First-principles data

Sr5Ga2Bi (space group I4/mcm) / r2SCAN+rVV10, for its lowest face / surface formation energy per unit area: 0.60 J/m^2 / Φ: 3.47 eV
Bi1 Zr1 (space group Cmcm, #63) / r2SCAN, for its lowest face / surface formation energy per unit area: 0.68 J/m^2 / Φ: 4.33 eV
perite (PbBiO2Cl) / r2SCAN+rVV10, for its lowest face / surface formation energy per unit area: 0.46 J/m^2 / E_vac − E_VBM for this surface: 6.44 eV
In1 La2 Si2 (space group Pbam, #55) / r2SCAN+rVV10, for its lowest face / surface formation energy per unit area: 0.93 J/m^2 / Φ: 3.29 eV
Pd5Se4 (space group P21/c) / r2SCAN, for its lowest face / surface formation energy per unit area: 0.55 J/m^2 / Φ: 5.36 eV
Sr3GdRhO6 (space group R-3c) / r2SCAN, for its lowest face / surface formation energy per unit area: 0.96 J/m^2 / E_vac − E_VBM for this surface: 2.80 eV
Al4 Co2 Mn1 (space group R-3m, #166) / r2SCAN, for its lowest face / surface formation energy per unit area: 1.92 J/m^2 / Φ: 4.10 eV
Pd1 Ti1 Zr1 (space group P4/nmm, #129) / r2SCAN, for its lowest face / surface formation energy per unit area: 1.74 J/m^2 / Φ: 4.01 eV